{"formula": "titanium trisulfide (TiS3)", "sg": "P2_1/m, no. 11", "xc": "HSE06", "calculated bandgap [eV]": 1.09, "observed": "band gap 1.3 eV"}
{"formula": "La3O6Y", "sg": "R-3, no. 148", "xc": "HSE06", "calculated bandgap [eV]": 5.38}
{"formula": "ordered Mg0.5Zn0.5S", "sg": "Pna2_1, no. 33", "xc": "DD-r2SCANH with spin-orbit coupling", "calculated bandgap [eV]": 4.87}
{"formula": "CFLaN2", "sg": "Cmcm, no. 63", "xc": "HSE06", "calculated bandgap [eV]": 3.90}